hybrid DFT (HSE06) run on Cs2GeSe3 (C2/m), Sb_Se defect (site 1 of 3), 1 out of 18 finished: calculated widest DOS gap near the Fermi level EF = 1.459 eV, calculated HOMO-LUMO energy gap ΔEHL = 1.459 eV, total spin moment per cell = 1 μ_B, largest atomic spin magnetic moment = 0.371 μ_B
hybrid DFT (HSE06) run on K2Pd3Se4 (Fddd), Pd_Se^× defect, 36-site supercell finished: calculated widest DOS gap near the Fermi level EF = 1.326 eV, calculated HOMO-LUMO energy gap ΔEHL = 1.326 eV
hybrid DFT (HSE06) run on Rb2H2SeO2Cl4 (Cmc21), F substituting for O (3-fold site), 1 in 8 finished: calculated widest DOS gap near the Fermi level EF = 2.275 eV, calculated HOMO-LUMO energy gap ΔEHL = 2.275 eV, total spin moment per cell = 1 μ_B, largest atomic spin magnetic moment = 0.469 μ_B
hybrid DFT (HSE06) run on MgTiTa2O8 (C2), neutral Ta vacancy (6-fold site), 24-atom cell finished: calculated widest DOS gap near the Fermi level EF = 2.267 eV, calculated HOMO-LUMO energy gap ΔEHL = 0.237 eV, total spin moment per cell = 5 μ_B, largest atomic spin magnetic moment = 1.001 μ_B
hybrid DFT (HSE06) run on ordered HfS1.5Te0.5, Sb_Te defect in a sheet, 1 out of 6 finished: calculated widest DOS gap near the Fermi level EF = 0.515 eV, calculated HOMO-LUMO energy gap ΔEHL = 0.000 eV
PBE0 run on IGZO (R3m) finished: calculated widest DOS gap near the Fermi level EF = 3.757 eV, calculated HOMO-LUMO energy gap ΔEHL = 3.757 eV; vs lab value: InGaZnO4 (R-3m): band gap 3.5 eV (single crystal)
PBE0 run on Ga2AlAs2Sb (Pm), Sb_As^× defect (site 3 of 4), 24-site supercell finished: calculated widest DOS gap near the Fermi level EF = 1.683 eV, calculated HOMO-LUMO energy gap ΔEHL = 1.683 eV
AK13 run on SnSi6C7 (R3) finished: calculated widest DOS gap near the Fermi level EF = 2.282 eV, calculated HOMO-LUMO energy gap ΔEHL = 2.282 eV
hybrid DFT (HSE06) run on ScAl2B3N6 (Cm), Zn_Al defect (site 2 of 2), 1 out of 6 finished: calculated widest DOS gap near the Fermi level EF = 2.824 eV, calculated HOMO-LUMO energy gap ΔEHL = 0.744 eV, total spin moment per cell = 1 μ_B, largest atomic spin magnetic moment = 0.217 μ_B
TASK run on Ti2Si5C7 (R3m) finished: calculated widest DOS gap near the Fermi level EF = 1.523 eV, calculated HOMO-LUMO energy gap ΔEHL = 1.523 eV
PBE0 run on Ga2Te3 (I41md), Sb substituting for Te (2-fold site), 1 in 18 finished: calculated widest DOS gap near the Fermi level EF = 1.539 eV, calculated HOMO-LUMO energy gap ΔEHL = 1.539 eV, total spin moment per cell = 1 μ_B, largest atomic spin magnetic moment = 0.384 μ_B; vs lab value: undoped Ga2Te3 (F-43m): band gap 1.1 eV (298 K)
DFT (PBEsol) run on LaInZnTe3 (Cmcm) finished: calculated widest DOS gap near the Fermi level EF = 0.932 eV, calculated HOMO-LUMO energy gap ΔEHL = 0.932 eV